First-principles data

formula & symmetry & functional & result & lab value \\
\hline
In3Ag2CuY3 & P-62m & DFT (r2SCAN) & volumetric mass density 7.35 g/cm3; energy above the convex hull of competing phases -7 meV per atom; E_coh 3.76 eV atom⁻¹; DOS at the Fermi level 0.40 per eV per atom & - \\
YLiRb2F6 & Fm-3m & DFT (r2SCAN) & volumetric mass density 4.08 g/cm3; E_coh 4.85 eV atom⁻¹ & - \\
Cu2LaSi2 & I4/mmm & DFT (r2SCAN) & volumetric mass density 6.29 g/cm3; energy above the convex hull of competing phases -60 meV per atom; E_coh 4.83 eV atom⁻¹; DOS at the Fermi level 0.28 per eV per atom & - \\
Ag2BaSi2 & I4/mmm & DFT-PBE & volumetric mass density 6.18 g/cm3; energy above the convex hull of competing phases 6 meV per atom; E_coh 3.48 eV atom⁻¹; DOS at the Fermi level 0.37 per eV per atom & - \\
Y4SrS5 & I4/mmm & DFT (r2SCAN) & volumetric mass density 4.53 g/cm3; energy above the convex hull of competing phases 46 meV per atom; E_coh 5.56 eV atom⁻¹; DOS at the Fermi level 0.42 per eV per atom & - \\
RuTcThP2 & I-4m2 & DFT (r2SCAN) & volumetric mass density 9.71 g/cm3; energy above the convex hull of competing phases 11 meV per atom; E_coh 6.11 eV atom⁻¹; DOS at the Fermi level 0.34 per eV per atom & - \\
ZrLaSb & I4/mmm & r2SCAN+rVV10 & volumetric mass density 6.97 g/cm3; energy above the convex hull of competing phases 51 meV per atom; E_coh 5.30 eV atom⁻¹; DOS at the Fermi level 0.76 per eV per atom & - \\
Ga4NiHo & Cmcm & DFT (r2SCAN) & volumetric mass density 8.38 g/cm3; energy above the convex hull of competing phases -3 meV per atom; DOS at the Fermi level 0.29 per eV per atom & - \\
TmNdSiO5 & C2/c & DFT (r2SCAN) & volumetric mass density 6.39 g/cm3; energy above the convex hull of competing phases 0 meV per atom & - \\
LiClO3 (lithium chlorate) & R-3 & rev-vdW-DF2 & volumetric mass density 2.55 g/cm3; energy above the convex hull of competing phases 110 meV per atom & LiClO3 (phase not stated): density 2.631 g/cm³ (293 K) \\
VLiCs2O4 & Cmc2_1 & DFT (r2SCAN) & volumetric mass density 4.26 g/cm3; energy above the convex hull of competing phases -29 meV per atom; E_coh 4.82 eV atom⁻¹ & - \\
CuHf2Sb3 & P-4m2 & DFT-PBE & volumetric mass density 9.89 g/cm3; energy above the convex hull of competing phases 37 meV per atom; E_coh 4.42 eV atom⁻¹; DOS at the Fermi level 0.56 per eV per atom & - \\
VMo2S4 & C2/m & DFT (r2SCAN) & volumetric mass density 5.32 g/cm3; energy above the convex hull of competing phases 21 meV per atom; E_coh 4.95 eV atom⁻¹ & - \\
Tl2TiTeO6 & R3 & rev-vdW-DF2 & volumetric mass density 6.49 g/cm3; energy above the convex hull of competing phases -26 meV per atom & - \\
HfNCl & R-3m & rev-vdW-DF2 & volumetric mass density 7.39 g/cm3; energy above the convex hull of competing phases -147 meV per atom & - \\
PbLi2Cl6 & P312 & r2SCAN+rVV10 & volumetric mass density 3.58 g/cm3; energy above the convex hull of competing phases 44 meV per atom; E_coh 3.01 eV atom⁻¹ & - \\
Th2H3N3 & Cm & r2SCAN+rVV10 & volumetric mass density 8.16 g/cm3; E_coh 5.48 eV atom⁻¹ & - \\
NaCl-type ZrSe & - & DFT (r2SCAN) & volumetric mass density 6.89 g/cm3; energy above the convex hull of competing phases 388 meV per atom; E_coh 5.27 eV atom⁻¹; DOS at the Fermi level 0.77 per eV per atom & - \\
Al6SmLa2 & P6/mmm & DFT (r2SCAN) & volumetric mass density 4.38 g/cm3; DOS at the Fermi level 0.529 per eV per atom & - \\
Ni3Pt2Be2 & I4/mmm & DFT-PBE & volumetric mass density 12.36 g/cm3; E_coh 4.96 eV atom⁻¹; DOS at the Fermi level 0.93 per eV per atom & - \\
BaCuN & Cmcm & r2SCAN+rVV10 & volumetric mass density 5.59 g/cm3; energy above the convex hull of competing phases 39 meV per atom; E_coh 4.20 eV atom⁻¹ & - \\
YPd2Bi & Fm-3m & r2SCAN+rVV10 & volumetric mass density 10.52 g/cm3; energy above the convex hull of competing phases 95 meV per atom; E_coh 4.72 eV atom⁻¹; DOS at the Fermi level 0.27 per eV per atom & - \\
KTiS2 & R-3m & DFT-PBE & volumetric mass density 2.97 g/cm3; energy above the convex hull of competing phases 56 meV per atom; E_coh 4.43 eV atom⁻¹; DOS at the Fermi level 0.37 per eV per atom & - \\
Zn3Ni5Ge2 & R-3m & DFT (r2SCAN) & volumetric mass density 8.96 g/cm3; energy above the convex hull of competing phases 28 meV per atom; E_coh 3.77 eV atom⁻¹; DOS at the Fermi level 0.48 per eV per atom & - \\
Sn15Mo4Ti9Hf12 & P6_3/mcm & DFT (LDA) & volumetric mass density 10.37 g/cm3; DOS at the Fermi level 0.68 per eV per atom & - \\
koettigite (Zn3(AsO4)2·8H2O) & - & r2SCAN+rVV10 & volumetric mass density 3.39 g/cm3; energy above the convex hull of competing phases -8 meV per atom; E_coh 3.81 eV atom⁻¹ & density 3.309 g/cm³ (koettigite, 288 K) \\
MgThSb & I4/mmm & DFT-PBE & volumetric mass density 7.74 g/cm3; energy above the convex hull of competing phases 39 meV per atom; E_coh 4.06 eV atom⁻¹; DOS at the Fermi level 0.79 per eV per atom & - \\
HoCu4Cd & F-43m & DFT (r2SCAN) & volumetric mass density 9.77 g/cm3; energy above the convex hull of competing phases -62 meV per atom; DOS at the Fermi level 0.42 per eV per atom & - \\
MnTlSbO6 & P312 & r2SCAN+U & volumetric mass density 7.41 g/cm3; energy above the convex hull of competing phases -9 meV per atom & - \\
VO(AsO4) (vanadyl arsenate) & P4/n & r2SCAN+rVV10 & volumetric mass density 4.17 g/cm3; energy above the convex hull of competing phases 8 meV per atom; E_coh 5.07 eV atom⁻¹ & - \\
TiSe3 (titanium triselenide) & P2_1/m & vdW-DF-cx & volumetric mass density 5.25 g/cm3; energy above the convex hull of competing phases 170 meV per atom; DOS at the Fermi level 0.50 per eV per atom & - \\
MgYNaCl6 & R3 & r2SCAN+rVV10 & volumetric mass density 2.50 g/cm3; energy above the convex hull of competing phases 12 meV per atom; E_coh 4.10 eV atom⁻¹ & - \\